Task: estimate the MACE-MPA-0 (machine-learned potential) result for the rhenium molybdenum oxide ReMoO5 in Cc (+2% biaxial strain in the (100) plane, other dimensions held).
Answer: energy relative to the unstrained cell 7.889 meV/atom and mean in-plane stress, positive in tension 4.870 GPa

Task: estimate the r²SCANh result for CaSn3Se2S2 in P4/mmm (+2% biaxial strain in the (001) plane).
Answer: calculated band gap 0.0 eV